Formula; Symmetry; System; Method; Remark; Result
HBr/m-HfO2(-111) at a coverage of 10.7 HBr per nm², starting from the clean surface; -; periodic surface cell, 1.31 nm² in area; r2SCAN+rVV10; a rebuilt layer, which a real surface needn't reach; "mean Bader charge (added H bonded to 1 O) 0.63 e; mean H-O bond length (added H bonded to 1 O) 1.002 Å"
gas-phase reaction Ru(chd)(CO)2 + Si(OH)(CH3)(OSiH3)2 → RuH(OSi(CH3)(OSiH3)2)(chd)(CO)2; -; "second reactant: a molecular model of a silanol beside a methyl; surface modeled: a low-k organosilicate; chd: 1,3-cyclohexadiene"; ωB97M-V//ωB97X-D3(BJ); "not checked against measurements; part of the path wasn't followed, so the barrier may be higher"; activation enthalpy at 298 K (from separated reactants, singlet path) 57.0 kJ/mol
one Cu atom on free-standing pristine monolayer 1H-MoTe2; -; -; rev-vdW-DF2 on r2SCAN+rVV10 geometries; not checked against measurements; barrier to pass through the sheet from its deepest site 0.94 eV
Si-doped polar orthorhombic HfO2 (Pca2₁) with Si on 6.25% of cation sites; -; (111) film with εxx = εyy = +1% in the film plane, one Hf30Si2O64 SQS supercell, all polar units switched together via the tetragonal phase; r2SCAN; "the same calculation in r2SCAN+rVV10 missed its lab check; the tetragonal structure is distorted; real films switch at far lower fields"; "intrinsic coercive field from the path's steepest slope (forward) 34.2 MV/cm; intrinsic coercive field from the path's steepest slope (backward) 17.6 MV/cm"
amorphous SiO2 with 4.1 OH/nm²; -; "reaction O-H* + RuCpEt(CO)2 → O-RuEt(CO)2* + CpH (RuCpEt(CO)2 = dicarbonyl(cyclopentadienyl)(ethyl)ruthenium) at a full inhibitor layer of (dimethylamino)trimethylsilane (bound by SiMe3(NMe2) + H* → SiC3H9* + C2H7N; 2.8 per nm²), at a gas pressure of 10 Pa, in a 1.45 nm² simulation cell"; transition-state theory on ωB97M-V//r2SCAN+rVV10; "not checked against measurements; a higher saddle may lie on the way; an unconfirmed saddle; one patch of a glass that a learned potential made; the separated products may be too high; the slab has a lower form; with estimated vibrations"; "log10 of the net rate per site in s⁻¹, ignoring competing reactions (150 °C) -31.1; log10 of the net rate per site in s⁻¹, ignoring competing reactions (250 °C) -25.5; log10 of the net rate per site in s⁻¹, ignoring competing reactions (350 °C) -21.7"
C; Fd-3m; Gd on C's site, charge -1, no free-carrier scattering, 1e20 defects/cm³; r2SCAN + T-matrix and Boltzmann transport; this method missed its lab check on dopants that give free carriers; "mean phonon-defect scattering rate (4 THz) 110 ns⁻¹; mean phonon-defect scattering rate (6 THz) 28 ns⁻¹; mean phonon-defect scattering rate (8 THz) 37 ns⁻¹; mean phonon-defect scattering rate (12 THz) 91 ns⁻¹; mean phonon-defect scattering rate (16 THz) 170 ns⁻¹; mean phonon-defect scattering rate (24 THz) 150 ns⁻¹"
amorphous mixed oxide of indium, gallium and zinc in the atomic proportions 1:3:2; -; "12 O atoms (those within 4 Å of the defect) at an O vacancy (charge +2; the missing O was bonded to 1 In, 1 Ga and 1 Zn; nearest metals Zn at 1.7 Å, Ga at 2.0 Å, In at 2.3 Å, Ga at 2.6 Å and Ga at 2.8 Å)"; r2SCAN; "not checked against measurements; a learned potential made the glass; without the cell's charged background, about 0.2 eV higher per unit of positive charge"; mean initial-state O 1s binding-energy shift (relative to the same atoms without the defect) 0.52 eV
diamond cubic silicon; -; Sb substitutional next to a N interstitial (Sb_Si–N_i), charge +2, atom: Si with 1 N at 1.75 Å, 2 Si at 2.32 Å and 1 Sb at 2.69 Å, 1.7 Å from the defect; HSE06 ΔSCF on r2SCAN geometries; "such values missed their lab check; one k-point can split like atoms by about 0.3 eV; the frozen core may make Si's shifts 10 to 20% too large"; core-level Si 2p binding-energy shift (relative to the perfect crystal) 1.75 eV